First-principles data

Formula	Symmetry	Theory	V/N [A^3/atom]
tetragonal Si2VW	P4/nmm	r2SCAN	13
orthorhombic AsFe5N4	Pmm2	r2SCAN+rVV10	12